Simulation summary

We ran WC on a Pt substitutional on Lu in LuVO4 (C2/c, monoclinic) (1 in 4) and found that its total spin magnetic moment of the cell is 1 Bohr magnetons and its maximum site-projected spin moment is 0.523 Bohr magnetons. We ran DFT-PBEsol on Zn substituting for Tl (next to 3 F and 3 O) in Tl3TeO3F3 (R3) (1 in 9) and found that its total spin magnetic moment of the cell is 1 Bohr magnetons and its maximum site-projected spin moment is 0.196 Bohr magnetons. We ran DFT (r2SCAN) on a neutral O monovacancy (next to 1 Mn and 2 Ti) in TiMnO4 (Cccm, orthorhombic) (36-atom cell) and found that its total spin magnetic moment of the cell is 18 Bohr magnetons and its maximum site-projected spin moment is 3.202 Bohr magnetons. When a neutral F monovacancy in durangite (NaAlAsO4F) (32-atom cell) is calculated with DFT-PBEsol (remark: doubtful), the total spin magnetic moment of the cell is 0.332 Bohr magnetons and the maximum site-projected spin moment is 0.019 Bohr magnetons. We ran DFT (r2SCAN) on a neutral Si monovacancy in SrAlSiN3 (P2_1, monoclinic) (48-atom cell) and found that its total spin magnetic moment of the cell is 4 Bohr magnetons and its maximum site-projected spin moment is 0.673 Bohr magnetons. We ran rVV10 on Cl substituting for Se (site 1 of 9) in Hf3Zr2SSe9 (P3m1) (1 in 36) (remark: doubtful) and found that its total spin magnetic moment of the cell is 0.292 Bohr magnetons and its maximum site-projected spin moment is 0.050 Bohr magnetons. When a Ga substitutional on Zn in ZnBr2 (I-42d, tetragonal) (1 in 10) is calculated with TASK, the total spin magnetic moment of the cell is 1 Bohr magnetons and the maximum site-projected spin moment is 0.358 Bohr magnetons. When Fe substituting for Si in high-pressure clinoenstatite (MgSiO3) (C2/c) (8.33% Fe) is calculated with DFT (r2SCAN) (remark: doubtful: the cell isn't fully relaxed), the total spin magnetic moment of the cell is 4 Bohr magnetons and the maximum site-projected spin moment is 3.048 Bohr magnetons.